| Compound | Symmetry | System | Method | Energy of formation [eV] |
|---|---|---|---|---|
| YFe₂Ge₂ | I4/mmm, tetragonal | neutral V_{Ge} defect, Ge-rich | DFT (r2SCAN) | 2.55 |